Crystal & Space group & System & Theory & Remark & Result \\
\hline
CaZrN2 & R-3m & at 300 K & r2SCAN & - & lattice thermal conductivity along the a axis 15 W/m-K; lattice thermal conductivity along [010] 15 W/m-K; LTC along the c-axis 8.6 W/m-K \\
SnAlSe & R$\bar{3}$m & hole-type charge carriers & r2SCAN + SOC & The undoped crystal's own electrons and holes change the coefficient by 10 μV/K or more up to 10²⁰ per cm³ at 300 K, up to 10²⁰ at 600 K and up to 10²¹ at 900 K, and the second set's often at heavier doping and lower temperature too. Those values, of which some even have their sign reversed, hang on the overlap, and on giving electrons and holes the same relaxation time. r2SCAN can close a real gap. HSE06 gives these bands no gap & 900 K Seebeck coefficient when doped to 1e+18 carriers per cubic centimeter -36 μV/K; 900 K Seebeck coefficient when doped to 1e+19 carriers per cubic centimeter -36 μV/K; 900 K Seebeck coefficient when doped to 1e+20 carriers per cubic centimeter -32 μV/K; 900 K Seebeck coefficient when doped to 1e+21 carriers per cubic centimeter 17 μV/K \\
RhCoBaO$_6$ & P1 & - & r2SCAN+U and HSE06 & signs depend on the cell's orientation & piezoelectric modulus e$_{31}$ 0.17 C/m2; piezoelectric modulus e$_{32}$ -0.15 C/m2; piezoelectric modulus e$_{33}$ 0.06 C/m2; piezoelectric modulus e$_{34}$ 0.04 C/m2; piezoelectric modulus e$_{35}$ 0.00 C/m2; piezoelectric modulus e$_{36}$ -0.06 C/m2 \\
SnMgCu$_2$Se$_4$ & P$\bar{4}$2m & - & r2SCAN + SOC & The undoped crystal's own electrons and holes change the coefficient by 10 μV/K or more up to 10²⁰ per cm³ at 300 K, up to 10²¹ at 600 K and up to 10²¹ at 900 K, and the second set's often at heavier doping and lower temperature too. Those values, of which some even have their sign reversed, hang on the overlap, and on giving electrons and holes the same relaxation time. r2SCAN can close a real gap. HSE06 gives these bands a gap of 0.40 eV & undoped a-axis Seebeck coefficient at 300 K 7 μV/K; undoped a-axis Seebeck coefficient at 600 K 1 μV/K; undoped a-axis Seebeck coefficient at 900 K -4 μV/K; undoped thermopower at 300 K with ∇T along c 6 μV/K; undoped thermopower at 600 K with ∇T along c -10 μV/K; undoped thermopower at 900 K with ∇T along c -27 μV/K \\
YAgSe2 & P-421m & - & r2SCAN & - & mean polar LO phonon energy 27 meV \\
BiAuCaSr & F$\bar{4}$3m & - & r2SCAN+rVV10 & - & mean vibrational wavenumber of the Sr sublattice 108 cm⁻¹; mean vibrational wavenumber of the Ca sublattice 137 cm⁻¹; mean vibrational wavenumber of the Au sublattice 33 cm⁻¹; mean vibrational wavenumber of the Bi sublattice 70 cm⁻¹ \\
MnBaSbF & P4/nmm & - & r2SCAN+rVV10 & - & per-axis rms displacement of Ba atoms from equilibrium at 0 K 0.039 Å; per-axis rms displacement of Mn atoms from equilibrium at 0 K 0.048 Å; per-axis rms displacement of Sb atoms from equilibrium at 0 K 0.039 Å; per-axis rms displacement of F atoms from equilibrium at 0 K 0.066 Å \\
ZnNaHP$_2$O$_7$ & P$\bar{1}$ & - & r2SCAN & - & average on-site force constant of Na 41 N/m; average on-site force constant of Zn 134 N/m; average on-site force constant of H 146 N/m; average on-site force constant of P 1032 N/m; average on-site force constant of O 374 N/m \\